First-principles data

* Zn3Hg2S2Te3 [No. 160]: Stillinger-Weber (force field) volume 26.7 Å³/atom
* La2Mg [No. 139]: HSE volume 34.2 Å³/atom
* TiCa2O4 [No. 91]: HSE volume 13.6 Å³/atom
* In2NiIr2Ti3Mg [No. 38]: r²SCAN+rVV10 volume 16.1 Å³/atom